Computed values

hydroxylated α-cristobalite SiO2(101) with 4.9 single silanols per nm², reaction O-Mo(NtBu)2(NMe2)* → O-MoH(NtBu)2* + MeN=CH2 (β-hydride elimination; following O-H* + Mo(NtBu)2(NMe2)2 → O-Mo(NtBu)2(NMe2)* + HNMe2; the grafted Mo is bonded to one O of the surface), 1.63 nm² cell
functional: r2SCAN+rVV10
d(Mo–H) at the TS (bond formed): 1.79 angstrom
R(C-H) in the transition-state geometry, bond broken: 2.09 angstrom
R(Mo-N) in the transition-state geometry, bond broken: 2.21 angstrom
lower bound on the imaginary frequency of the transition state: 310 cm^-1

amorphous WO3 with 4.1 OH per nm² (a model of tungsten's native oxide), carrying the product of Mo(CO)6 → Mo(CO)5* + CO, reaction Mo(CO)5* + H2 → Mo(CO)5(H2) (which leaves the surface), 1.46 nm² cell
functional: r2SCAN+rVV10
remark: one patch of a glass that a learned potential made; the precursor's own reaction is doubtful
dTS(Mo–H) of the bond formed in the reaction: 2.73 angstrom
Mo–O separation at the saddle point for the bond that breaks: 2.87 angstrom
lower bound on the imaginary frequency of the transition state: 107 cm^-1
zero-point energy of the transition state less that of the separated reactants: 0.07 eV

bare Mo(110) surface, reaction MoCp2H2 → MoH(C5H5)2* + H* (MoCp2H2 = bis(cyclopentadienyl)dihydridomolybdenum), 1.12 nm² cell
functional: r2SCAN+rVV10
remark: the saddle may be that of another motion
Mo–H separation at the saddle point for the bond that breaks: 1.85 angstrom
lower bound on the imaginary frequency of the transition state: 59 cm^-1
zero-point energy of the transition state less that of the separated reactants: -0.24 eV

bare Co(0001) surface, reaction MoCp2H2 → MoH(C5H5)2* + H* (MoCp2H2 = bis(cyclopentadienyl)dihydridomolybdenum), 0.84 nm² cell
functional: r2SCAN+rVV10
Mo–H separation at the saddle point for the bond that breaks: 2.34 angstrom
lower bound on the imaginary frequency of the transition state: 299 cm^-1
zero-point energy of the transition state less that of the separated reactants: -0.24 eV